{"compound": "Al2CS", "space_group": "I-42d", "method": "PBEsol, with HSE06's band energies", "acoustic-phonon share of the inverse hole mobility 1/μh (nearest 5%) [%]": 20, "hole transport relaxation time τh [fs]": 26, "c-axis hole mobility (tetragonal, trigonal or hexagonal crystal) [cm²/(V s)]": 47, "mobility of holes along the most favourable axis, computed using full matrix elements [cm²/(V s)]": 60, "magnitude of the Seebeck coefficient at a hole concentration of 10¹⁸ cm⁻³ in that model [μV K⁻¹]": 550, "hole density-of-states effective mass (HSE06 bands) [m_e]": 1.99}
{"compound": "Be2SeS", "space_group": "P-4m2", "method": "PBEsol, with HSE06's band energies", "acoustic-phonon share of the inverse hole mobility 1/μh (nearest 5%) [%]": 15, "hole transport relaxation time τh [fs]": 91, "c-axis hole mobility (tetragonal, trigonal or hexagonal crystal) [cm²/(V s)]": 230, "mobility of holes along the most favourable axis, computed using full matrix elements [cm²/(V s)]": 270, "magnitude of the Seebeck coefficient at a hole concentration of 10¹⁸ cm⁻³ in that model [μV K⁻¹]": 390, "hole density-of-states effective mass (HSE06 bands) [m_e]": 0.56}
{"compound": "β-BeO", "method": "PBEsol, with HSE06's band energies", "acoustic-phonon share of the inverse hole mobility 1/μh (nearest 5%) [%]": 10, "hole transport relaxation time τh [fs]": 78, "c-axis hole mobility (tetragonal, trigonal or hexagonal crystal) [cm²/(V s)]": 50, "mobility of holes along the most favourable axis, computed using full matrix elements [cm²/(V s)]": 100, "magnitude of the Seebeck coefficient at a hole concentration of 10¹⁸ cm⁻³ in that model [μV K⁻¹]": 580, "hole density-of-states effective mass (HSE06 bands) [m_e]": 3.40}
{"compound": "Ag₂InAlO₄", "space_group": "P-3m1, trigonal", "method": "PBEsol, with HSE06's band energies", "acoustic-phonon share of the inverse hole mobility 1/μh (nearest 5%) [%]": 20, "hole transport relaxation time τh [fs]": 12, "c-axis hole mobility (tetragonal, trigonal or hexagonal crystal) [cm²/(V s)]": 7, "mobility of holes along the most favourable axis, computed using full matrix elements [cm²/(V s)]": 14, "magnitude of the Seebeck coefficient at a hole concentration of 10¹⁸ cm⁻³ in that model [μV K⁻¹]": 730, "hole density-of-states effective mass (HSE06 bands) [m_e]": 12.55}
{"compound": "Cd₃BeTe₄", "space_group": "P-43m, cubic", "method": "PBEsol, with HSE06's band energies", "acoustic-phonon share of the inverse hole mobility 1/μh (nearest 5%) [%]": 10, "hole transport relaxation time τh [fs]": 29, "mobility of holes along the most favourable axis, computed using full matrix elements [cm²/(V s)]": 71, "magnitude of the Seebeck coefficient at a hole concentration of 10¹⁸ cm⁻³ in that model [μV K⁻¹]": 480, "hole density-of-states effective mass (HSE06 bands) [m_e]": 1.11, "weighted mobility of holes [cm²/(V s)]": 84}
{"compound": "GaSi₂P", "space_group": "R3m, rhombohedral", "method": "PBEsol, with HSE06's band energies", "acoustic-phonon share of the inverse hole mobility 1/μh (nearest 5%) [%]": 15, "hole transport relaxation time τh [fs]": 110, "c-axis hole mobility (tetragonal, trigonal or hexagonal crystal) [cm²/(V s)]": 190, "mobility of holes along the most favourable axis, computed using full matrix elements [cm²/(V s)]": 620, "magnitude of the Seebeck coefficient at a hole concentration of 10¹⁸ cm⁻³ in that model [μV K⁻¹]": 390, "hole density-of-states effective mass (HSE06 bands) [m_e]": 0.59}
{"compound": "post-perovskite CaPtO₃", "method": "PBEsol, with HSE06's band energies", "acoustic-phonon share of the inverse hole mobility 1/μh (nearest 5%) [%]": 0.00, "hole transport relaxation time τh [fs]": 6, "mobility of holes along the most favourable axis, computed using full matrix elements [cm²/(V s)]": 8, "magnitude of the Seebeck coefficient at a hole concentration of 10¹⁸ cm⁻³ in that model [μV K⁻¹]": 700, "hole density-of-states effective mass (HSE06 bands) [m_e]": 7.65, "hole weighted mobility μw (mobility × DOS mass^(3/2)) [cm²/(V s)]": 68}